{"compound": "NbWO₅", "space_group": "Pmmm, #47", "method": "WC", "mean density of states in a window of roughly ±0.4 eV centred on E_F [states/eV per atom]": 0.307}